Calculated properties

metal-ferroelectric-metal stack of (111)-oriented Pca2_1 Hf₀.₅Zr₀.₅O₂ and Pt(111) electrodes at zero bias, 6 cation planes thick, ordered alloy, fcc Pt strained to fit the film, abrupt single-domain model, polarization counted from cubic fluorite, with 1/2 O added for each outermost cation at its top interface, at the top electrode by TASK on r²SCAN+rVV10 geometries (remark: the same calculation in r2SCAN+rVV10 missed its lab check; an electrode reconstructed; includes any change in the interface's bonding) → switching-induced shift of the electron injection barrier (P away from minus toward the electrode) -0.44 eV
Bi₃SbTe₆ (R-3m), B_{Te}, chemically ordered alloy, 3a site, 6 Bi neighbors, mean bond length 3.26 Å by HSE06 (remark: spin-orbit coupling matters here, and is left out; this method missed its lab check) → charge-state transition level (1+/3-) referenced to the VBM 0.41 eV, charge-state transition level (1+/3-) under the CBM 0.31 eV